r2SCAN meta-GGA run on CoNiGeSi (Pmn21), (010) surface, 10.6 Å film finished: work function φ = 4.83 eV
r2SCAN meta-GGA run on γ-TiCu, (100)-oriented surface, 7.8 Å thick finished: work function φ = 3.54 eV
r2SCAN meta-GGA run on Nb2AlC MAX phase (P63/mmc), (10-10) surface, 8.1 Å film finished: work function φ = 4.19 eV
DFT (PBEsol) run on FeIrAl2 (#225), (110)-oriented surface, 4.1 Å thick finished: work function φ = 4.71 eV
DFT (PBE) run on BeFeNiSi, (110)-oriented film, thickness ≈ 8 Å, Ga substituted for the outermost Be finished: work function φ = 4.63 eV
DFT-LDA run on VAsBr (#156), 2D form, layer count 2 (remark: doubtful) finished: work function φ = 4.09 eV
r2SCAN meta-GGA run on Mn2PdNi, (110) film, about 8 Å thick (on the ordered crystal's own axes), with Co for the outermost Mn finished: work function φ = 4.69 eV
DFT-LDA run on MgO, (001) film, about 8 Å thick, with Cu for the outermost Mg finished: work function φ = 5.67 eV